Calculations on the reaction CH3* → CH2* + H* on Ir(100) with harmonic transition-state theory on rev-vdW-DF2 (remark: this method missed its lab check on barriers) yield a log10 of the forward rate constant in s⁻¹ (200 °C) of 12.2, a log10 of the forward rate constant in s⁻¹ (300 °C) of 12.4, a log10 of the forward rate constant in s⁻¹ (400 °C) of 12.5 and a log10 of the backward rate constant in s⁻¹ (300 °C, per site at unit coverages) of 8.3.

Calculations on CCHCHCHC* → CCHCHCC* + H* on Al/Ru-terminated RuAl(110) with harmonic transition-state theory on rev-vdW-DF2 (remark: this method missed its lab check on barriers) yield a log10 of the forward rate constant in s⁻¹ (200 °C) of 1.2, a log10 of the forward rate constant in s⁻¹ (300 °C) of 3.3, a log10 of the forward rate constant in s⁻¹ (400 °C) of 4.8 and a log10 of the backward rate constant in s⁻¹ (300 °C, per site at unit coverages) of 5.0.